At the r²SCAN+rVV10 level, monoclinic In2Si2O7 (C2/m) shows a formation energy of -2.56 eV per atom.
According to r²SCAN+rVV10, trigonal CaIr2P2 (P3221) has a formation energy of -1.01 eV per atom.
According to r²SCAN+rVV10, orthorhombic Ag3PSe4 (Pmn21) has a formation energy of -0.14 eV per atom.
At the HSE06 level, rhombohedral KCu3Te3 (R-3) shows a formation energy of -0.37 eV per atom.
At the r2SCAN level, orthorhombic SrCaCd2O4 (Cmmm) shows a formation energy of -2.17 eV per atom.
At the r2SCAN level, MgCd2O3 (Cmcm) shows a formation energy of -1.75 eV per atom.
According to r2SCAN, tetragonal YBiO4 (P4/nbm) has a formation energy of -2.21 eV per atom.
According to PBEsol, A15 Mo3Ir has a formation energy of -0.10 eV per atom.
At the r²SCAN+rVV10 level, tetragonal Ba5Hf4S13 (I4/mmm) shows a formation energy of -2.18 eV per atom.
At the r2SCAN level, rhombohedral NaInNb(PO4)3 (R3c) shows a formation energy of -2.47 eV per atom.
According to r²SCAN+rVV10, Nd2GeBr2 (P-3m1) has a formation energy of -1.68 eV per atom.
According to r2SCAN, trigonal Pd2Au7 (P-31m) has a formation energy of -0.06 eV per atom.
At the r²SCAN+rVV10 level, rhombohedral Zr5As2Te4 (R-3m) shows a formation energy of -1.17 eV per atom.
At the r²SCAN+U level, harmunite (CaFe2O4) shows a formation energy of -2.19 eV per atom. In the lab, it shows a formation enthalpy of -1530.9 kJ/mol (298 K).
At the r²SCAN+rVV10 level, Tm4Bi3Te (Cmmm) shows a formation energy of -1.17 eV per atom.
According to r²SCAN+U, CoSn(PO4)2 (P21/m) has a formation energy of -2.17 eV per atom.
At the vdW-DF3-opt2 level, Sn2O3 (P21/c) shows a formation energy of -1.66 eV per atom.
According to PBEsol, cubic Cu3TiTe4 (P-43m) has a formation energy of -0.29 eV per atom.
According to r2SCAN, CaF2-type UN2 has a formation energy of -1.56 eV per atom.
At the r2SCAN level, tetragonal SrIrIn5 (P4/mmm) shows a formation energy of -0.40 eV per atom.
At the r²SCANh level, inverse trirutile Cr2WO6 shows a formation energy of -2.42 eV per atom.
According to r2SCAN, KTlBi (C2/m) has a formation energy of -0.34 eV per atom.
According to rev-vdW-DF2, CsPN2 (Cmce) has a formation energy of -0.60 eV per atom.
According to r²SCAN+U, AgV2O6 (P-1) has a formation energy of -1.86 eV per atom.
At the r²SCAN+rVV10 level, monoclinic In4Se3S (Cm) shows a formation energy of -0.66 eV per atom.
According to r2SCAN, monoclinic Sr2CaMoO6 (P21/c) has a formation energy of -2.93 eV per atom.
At the r2SCAN level, mu-Ta6Fe7 shows a formation energy of -0.09 eV per atom.
At the r2SCAN level, tetragonal Mg2Pd3Sb4 (I4/mmm) shows a formation energy of -0.32 eV per atom.
According to r2SCAN, tetragonal Fe4Pd5 (I4/mmm) has a formation energy of -0.09 eV per atom.
According to r2SCAN, CoZn3 (I4/mmm) has a formation energy of -0.03 eV per atom.
According to r2SCAN, Cu16Zn6Si7 (Fm-3m) has a formation energy of 0.00 eV per atom.
According to r²SCAN+rVV10, HfW2O8 (C2/c) has a formation energy of -2.72 eV per atom.